Simulation summary

* isolated system of one neutral zinc atom and one neutral platinum atom, lowest state found, positive when the dipole vector (− to +) points toward Pt: scalar-relativistic r2SCAN dipole moment (0.35 Å apart) -3.85 D, dipole moment (0.4 Å apart) -3.84 D, dipole moment (0.45 Å apart) -1.91 D, dipole moment (0.5 Å apart) -0.22 D, dipole moment (0.6 Å apart) 0.70 D, dipole moment (0.7 Å apart) 1.03 D
* an isolated pair of neutral H and Cd atoms, lowest electronic state found, positive if the Cd end is positive: scalar-relativistic r2SCAN dipole moment (0.6 Å apart) -0.33 D, dipole moment (0.7 Å apart) -0.48 D, dipole moment (0.8 Å apart) -0.62 D, dipole moment (0.9 Å apart) -0.69 D, dipole moment (1 Å apart) -0.67 D, dipole moment (1.1 Å apart) -0.59 D
* gaseous Hf(cyclo[NSiH2NHSiH2])(N(CH3)2)3: ωB97X-D3(BJ) dipole moment 0.73 D
* gaseous SiCl2(OiPr), name: dichloro(isopropoxo)silicon: ωB97M-V without VV10//ωB97X-D3(BJ) dipole moment 2.64 D
* gaseous IrCl(CO)2, name: dicarbonylchloroiridium: ωB97M-V without VV10//ωB97X-D3(BJ) dipole moment 1.42 D
* gaseous Zn(NMe2)(OH): PBE0-D3(BJ) dipole moment 1.69 D, HOMO energy -5.89 eV, calculated HOMO-LUMO gap 5.07 eV, zero-point energy 247.7 kJ/mol, standard entropy at 298 K 364 J/(mol K), harmonic wavenumber of the strongest infrared band 2956 cm-1
* isolated system of one neutral fluorine atom and one neutral technetium atom, lowest state found, positive when the dipole vector (− to +) points toward Tc: scalar-relativistic r2SCAN dipole moment (0.2 Å apart) -0.23 D, dipole moment (0.25 Å apart) 0.10 D, dipole moment (0.3 Å apart) 0.10 D, dipole moment (0.35 Å apart) -0.09 D, dipole moment (0.4 Å apart) -0.37 D, dipole moment (0.45 Å apart) -1.04 D
* isolated system of one neutral magnesium atom and one neutral tin atom, lowest state found, positive when the dipole vector (− to +) points toward Sn: scalar-relativistic r2SCAN dipole moment (1.1 Å apart) -0.96 D, dipole moment (1.2 Å apart) -1.19 D, dipole moment (1.3 Å apart) -1.41 D, dipole moment (1.4 Å apart) -0.55 D, dipole moment (1.5 Å apart) -0.80 D, dipole moment (1.6 Å apart) -1.09 D
* gaseous SiCl3(CH2CHCH3): ωB97X-D3(BJ) dipole moment 1.97 D
* gaseous Mo(CO)5(SMe2): PBE0-D3(BJ) dipole moment 5.46 D, HOMO energy -6.35 eV, calculated HOMO-LUMO gap 4.61 eV, zero-point energy 313.6 kJ/mol, standard entropy at 298 K 562 J/(mol K), harmonic wavenumber of the strongest infrared band 2056 cm-1
* gaseous SnH2(CO), name: carbonyldihydridotin: ωB97M-V without VV10//ωB97X-D3(BJ) dipole moment 1.22 D
* gaseous La(OiPr)3: PBE0-D3(BJ) dipole moment 3.05 D, HOMO energy -6.96 eV, calculated HOMO-LUMO gap 5.81 eV, zero-point energy 764.3 kJ/mol, standard entropy at 298 K 627 J/(mol K), harmonic wavenumber of the strongest infrared band 1018 cm-1